formula; system; theory; remark; bond length d(C-F) [Å]; shortest C(adsorbate)–Mo(surface) bond length [Å]; length of the longest bond from carbon to surface molybdenum [Å]; height z (z = 0 at the top heavy atom of the adsorbate-free surface) [Å]
clean Mo(110) surface; C atom (bonded to 2 F, and to 3 Mo of the surface) of intact adsorbed CF2, coverage 0.89 per nm²; r2SCAN+rVV10; at best metastable, as a reacted form is lower; 1.41; 2.06; 2.41; 1.6